[r²SCAN+rVV10] Si(100)-(2×1):F with one F per dimer atom, etch step (*Si)SnF3 + HF(g) → *SiH + SnF4(g) (HF breaking the last Sn-Si back bond; once the site has reacted with 2 F2; Sn in place of the reacting Si atom), A_cell = 1.18 nm² (remark: not checked against measurements; may include the relief of strain in an etched pit): reaction energy (from the separated reactants to the separated products) = 0.77 eV, reaction energy (from the separated reactants to the adsorbed products, before desorption) = 0.20 eV, desorption energy of the gaseous product = 0.57 eV
[optB88-vdW//rev-vdW-DF2] SiClOC(CH3)(CHC(CH3)(O))(a) → acac(a) + SiCl(a) on CoSi2 (110) with Co/Si termination, acac: acetylacetonate (remark: not checked against measurements): reaction energy (each species adsorbed separately) = -0.06 eV
[rev-vdW-DF2] the reaction CH2CC* → CH2C* + C* on Ru(0001) (remark: not checked against measurements): reaction energy (each species adsorbed separately) = -0.57 eV
[RPBE//r²SCAN+rVV10] bare Cu(111) surface, reaction SiMe3(NMe2) → SiMe3* + NMe2* (SiMe3(NMe2) = (dimethylamino)trimethylsilane), in-plane cell area 0.88 nm² (remark: not checked against measurements): reaction energy (from the separated reactants to the adsorbed products) = 1.72 eV
[rev-vdW-DF2//r²SCAN+rVV10] bare W(110), reaction C6H6 → C6H5* + H* (by C-H scission), 1.13 nm² cell (remark: not checked against measurements): reaction energy (from the separated reactants to the adsorbed products) = -2.61 eV
[RPBE//rev-vdW-DF2] the reaction Al(CH3)BrCl* → Al(CH3)Br* + Cl* on Al/Sc-terminated Al3Sc(111) (remark: this method puts whole depositions too far uphill): reaction energy (each species adsorbed separately) = -0.14 eV
[rev-vdW-DF2] *CH3Cl → *CH3 + *Cl on RuAl(100) (Al-terminated) (remark: not checked against measurements): reaction energy (each species adsorbed separately) = -2.30 eV
[RPBE//r²SCAN+rVV10] otherwise H-covered Si(001)-2×1, with its top three layers of Ge, reaction Cl* + H* → HCl(g) (recombinative desorption) with one atom from each of two neighbouring top atoms that aren't dimerised (GeH-Cl and GeH-H), in-plane supercell area 2.36 nm² (remark: not checked against measurements): reaction energy (to the separated products) = 0.02 eV, reaction energy (to the adsorbed products, before desorption) = 0.10 eV, desorption energy of the gaseous product = -0.08 eV
[rev-vdW-DF2] decomposition BBB* → B2* + B* over MnP-structured RhSi (011), Si termination, axes b < a < c (remark: not checked against measurements): reaction energy (each species adsorbed separately) = 0.71 eV
[rev-vdW-DF2] the reaction TiHN* → TiH* + N* on N/Ti-terminated TiN(100) (remark: this method puts whole depositions too far uphill): reaction energy (each species adsorbed separately) = 3.10 eV
[rev-vdW-DF2] N2* → 2 N* on NH-precovered Mo(110) (12.5 NH/nm²), slab cell with a surface area of 1.12 nm² (remark: not checked against measurements): reaction energy (each species adsorbed separately) = -1.85 eV
[rev-vdW-DF2//r²SCAN+rVV10] bare C54-TiSi2(001), etch step HBr(g) → Br (on 1 Ti) + H (on 1 Si and 1 Ti) (HBr breaking its H-Br bond), 1.57 nm² slab cell (remark: not checked against measurements; the surface is metastable, as it has a lower form): reaction energy (from the separated reactants to the product) = -2.10 eV
[RPBE//rev-vdW-DF2] surface dissociation step SiI2* + * → SiI* + I* on Co/Si-terminated CoSi(100) (remark: not checked against measurements): reaction energy (each species adsorbed separately) = -0.04 eV
[r²SCAN+rVV10//rev-vdW-DF2] the reaction Al(CH3CH(CH2)CH3)2(hfac)* → Al(CH3CH(CH2)CH3)2* + hfac* on Al-terminated θ-CuAl2(001), hfac: hexafluoroacetylacetonate (remark: this method puts whole depositions too far uphill; the surface itself rearranges): reaction energy (each species adsorbed separately) = 0.35 eV
[r²SCAN+rVV10] methylated a-SiO2 representing SiOCH, with surface densities of 2.8 nm⁻² for Si-CH3 and 1.4 nm⁻² for OH, reaction O-H* + SiMe3(NMe2) → O-SiMe3* + HNMe2 (SiMe3(NMe2) = (dimethylamino)trimethylsilane), in-plane cell area 1.45 nm² (remark: not checked against measurements; one patch of a glass that a learned potential made; the slab may have a lower form): reaction energy (from the separated reactants to the adsorbed products) = -1.41 eV, reaction energy (from the separated reactants to the separated products) = -1.00 eV, desorption energy of the gaseous product = 0.41 eV
[RPBE//rev-vdW-DF2] surface reaction SiCl2(CH3)2_ads → SiCl2CH3_ads + CH3_ads over Ir(111) (remark: not checked against measurements): reaction energy (each species adsorbed separately) = -0.64 eV